{"formula": "ScAlN2", "sg": "I-42d", "xc": "PET-MAD-S 1.6+D3(BJ) (machine-learned potential)", "energy relative to the P-6m2 structure [meV/atom]": -16.74}
{"formula": "TiAl", "sg": "R-3m, No. 166", "xc": "EAM (force field)", "energy relative to the P-6m2 structure [meV/atom]": -7.99}
{"formula": "moissanite-6H (SiC)", "case": "started as P63mc (form 2)", "xc": "r2SCAN", "remark": "doubtful: it includes the strain energy of another functional's geometry", "energy relative to the P-6m2 structure [meV/atom]": -2095}
{"formula": "ZrTiN2", "sg": "R-3m, No. 166", "xc": "PET-OMat-S (machine-learned potential)", "energy relative to the P-6m2 structure [meV/atom]": -88.89}
{"formula": "TiNbN2", "sg": "P4/mmm, No. 123", "xc": "MACE-MPA-0 (machine-learned potential)", "energy relative to the P-6m2 structure [meV/atom]": -72.42}
{"formula": "TiCo", "sg": "R-3m, No. 166", "xc": "PBE", "remark": "doubtful: it includes the strain energy of another functional's geometry", "energy relative to the P-6m2 structure [meV/atom]": -55.87}
{"formula": "InAlN2", "sg": "P3m1", "xc": "r2SCAN", "energy relative to the P-6m2 structure [meV/atom]": -272.7}
{"formula": "InS", "sg": "Fm-3m, No. 225", "xc": "PET-OMAD-S (machine-learned potential)", "remark": "doubtful: it includes the strain energy of another functional's geometry", "energy relative to the P-6m2 structure [meV/atom]": 62.86}
{"formula": "c-BN", "xc": "SevenNet-0 (machine-learned potential)", "remark": "doubtful: it includes the strain energy of another functional's geometry", "energy relative to the P-6m2 structure [meV/atom]": 81.64}
{"formula": "BeSiN2", "sg": "P3m1, No. 156", "xc": "PBEsol", "remark": "doubtful: it includes the strain energy of another functional's geometry", "energy relative to the P-6m2 structure [meV/atom]": -946.8}
{"formula": "YAgO2", "sg": "P6_3/mmc, No. 194", "xc": "MACE-MPA-0 (machine-learned potential)", "energy relative to the P-6m2 structure [meV/atom]": -318.8}
{"formula": "MgZnO2", "sg": "P3m1", "xc": "rSCAN", "remark": "doubtful: it includes the strain energy of another functional's geometry", "energy relative to the P-6m2 structure [meV/atom]": -1.55}
{"formula": "CoCu", "sg": "R-3m, No. 166", "xc": "r2SCAN", "remark": "doubtful: it includes the strain energy of another functional's geometry", "energy relative to the P-6m2 structure [meV/atom]": -6.60}
{"formula": "L11 NiCu", "sg": "R-3m, No. 166", "xc": "EAM (force field)", "energy relative to the P-6m2 structure [meV/atom]": -33.45}
{"formula": "TiV", "sg": "R-3m", "xc": "LDA", "remark": "doubtful: it includes the strain energy of another functional's geometry", "energy relative to the P-6m2 structure [meV/atom]": -1.10}
{"formula": "CdZnS2", "sg": "R3m", "xc": "PET-OMat-S (machine-learned potential)", "energy relative to the P-6m2 structure [meV/atom]": -163.3}
{"formula": "InGaN2", "sg": "I-42d, No. 122", "xc": "PBEsol", "energy relative to the P-6m2 structure [meV/atom]": -284.4}
{"formula": "CsCl-type TiRh", "xc": "LDA", "remark": "doubtful: it includes the strain energy of another functional's geometry", "energy relative to the P-6m2 structure [meV/atom]": -268.8}
{"formula": "AlN", "sg": "P-6m2, No. 187", "case": "started as WC type", "xc": "rVV10", "energy relative to the P-6m2 structure [meV/atom]": 445.6}
{"formula": "InTe", "sg": "R3m, No. 160", "xc": "LDA", "remark": "doubtful: it includes the strain energy of another functional's geometry", "energy relative to the P-6m2 structure [meV/atom]": -0.87}
{"formula": "CoFe", "sg": "Cmmm, No. 65", "xc": "LDA", "remark": "doubtful: it includes the strain energy of another functional's geometry", "energy relative to the P-6m2 structure [meV/atom]": 117.6}
{"formula": "monoclinic InSe", "xc": "r2SCAN", "remark": "doubtful: it includes the strain energy of another functional's geometry", "energy relative to the P-6m2 structure [meV/atom]": 39.11}
{"formula": "TiCu", "sg": "R-3m, No. 166", "xc": "r2SCAN", "remark": "doubtful: it includes the strain energy of another functional's geometry", "energy relative to the P-6m2 structure [meV/atom]": 1.32}
{"formula": "NiAs-type NbS", "xc": "LDA", "remark": "doubtful: it includes the strain energy of another functional's geometry", "energy relative to the P-6m2 structure [meV/atom]": 375.1}